Simulation summary

| Crystal | Symmetry | Method | Surface formation energy [J m⁻²] |
|---|---|---|---|
| Ca5La(10-11) | P-6m2, #187 | r2SCAN | 0.6 |
| AlN(11-20) | - | r2SCAN | 2.5 |